- ScTa3Ag4 in I4mm: DFT-r2SCAN lowest optical phonon at the zone centre (negative if imaginary) 65.48 cm⁻¹
- gurimite (V₂Ba₃O₈): DFT-r2SCAN lowest optical phonon at the zone centre (negative if imaginary) 40.91 cm⁻¹, mean electronic relative permittivity 3.680, long-wavelength refractive index (mean over directions) 1.918, birefringence (extraordinary less ordinary index) 0.011
- MgSiPAs in No. 24: DFT-r2SCAN lowest optical phonon at the zone centre (negative if imaginary) 103.7 cm⁻¹, mean lattice thermal conductivity at 300 K 17.62 W/(m K), mean lattice thermal conductivity at 300 K with a single isotope of each element 17.88 W/(m K)
- Cs2AuAlH6 in Cm: DFT-PBEsol lowest optical phonon at the zone centre (negative if imaginary) 34.17 cm⁻¹, mean electronic relative permittivity 3.405, long-wavelength refractive index (mean over directions) 1.845
- LuZnPO in R-3m: DFT-PBEsol lowest optical phonon at the zone centre (negative if imaginary) 79.76 cm⁻¹
- WNa₂O₄ in No. 121: MACE-MPA-0 (machine-learned potential) lowest optical phonon at the zone centre (negative if imaginary) 124.8 cm⁻¹
- GeTa₃C₃Sn in No. 38: DFT-r2SCAN lowest optical phonon at the zone centre (negative if imaginary) 76.16 cm⁻¹
- CuCsSe in No. 63, uniaxial [100] strain of +2.4%, laterally clamped: DFT-r2SCAN lowest optical phonon at the zone centre (negative if imaginary) 22.00 cm⁻¹, mean electronic relative permittivity 3.967, long-wavelength refractive index (mean over directions) 1.992
- AuSn2 in R-3m, +1.5% shear strain between [11-20] and [0001]: DFT-PBEsol lowest optical phonon at the zone centre (negative if imaginary) 99.15 cm⁻¹
- Zn₄BeSe₅ in No. 160: DFT-PBEsol lowest optical phonon at the zone centre (negative if imaginary) 39.11 cm⁻¹, mean electronic relative permittivity 7.098, mean lattice thermal conductivity at 300 K 14.46 W/(m K), lattice thermal conductivity across the c axis at 300 K 15.67 W/(m K), mean lattice thermal conductivity at 300 K with a single isotope of each element 15.14 W/(m K), long-wavelength refractive index (mean over directions) 2.664
- Rh2Co3Ni in C2/m, +1% uniaxial strain along [001]: SevenNet-l3i5 (machine-learned potential) lowest optical phonon at the zone centre (negative if imaginary) 92.55 cm⁻¹
- Zn₂HgMgTe₄ in No. 121: PET-OMat-S+D3(BJ) (machine-learned potential) lowest optical phonon at the zone centre (negative if imaginary) 33.95 cm⁻¹, mean lattice thermal conductivity at 300 K 2.331 W/(m K), lattice thermal conductivity across the c axis at 300 K 2.529 W/(m K), lattice thermal conductivity along the c axis at 300 K 1.935 W/(m K), mean lattice thermal conductivity at 300 K with a single isotope of each element 2.359 W/(m K)